Simulation summary

## single adatom of Ru on Cu(100) with one quarter of its top-layer sites taken by Ge
transition-state theory on RPBE with r2SCAN+rVV10's prefactor results
remark: not checked against measurements; the adatom is metastable, as it's lower once it enters or rearranges the surface; functionals disagree on its spin; the added element's arrangement is assumed; the prefactor is assumed, and may be tenfold off
single-path rate of place exchange between adatom and surface atom at 25 °C: 1.5e+10 s⁻¹
single-path rate of place exchange between adatom and surface atom at 100 °C: 4.7e+10 s⁻¹
single-path rate of place exchange between adatom and surface atom at 250 °C: 1.7e+11 s⁻¹

## single Mo adatom on Mo(110) with 25% of the surface-layer atoms replaced by Ga
transition-state theory on PBEsol with r2SCAN+rVV10's prefactor results
remark: not checked against measurements; the added element's arrangement is assumed; the prefactor is assumed, and may be tenfold off
single-path rate of place exchange between adatom and surface atom at 25 °C: 8.9e-06 s⁻¹
single-path rate of place exchange between adatom and surface atom at 100 °C: 0.029 s⁻¹
single-path rate of place exchange between adatom and surface atom at 250 °C: 300 s⁻¹
single-path rate of place exchange between adatom and surface atom at 400 °C: 50000 s⁻¹